r²SCAN+D3(BJ)-ATM predicts that Zr5Al2Ge3 (space group R-3m) has an energy of formation of -0.52 eV/atom. rev-vdW-DF2 gives ordered Hf0.5Ti0.5Te2 (space group #12) an energy of formation of -0.76 eV/atom.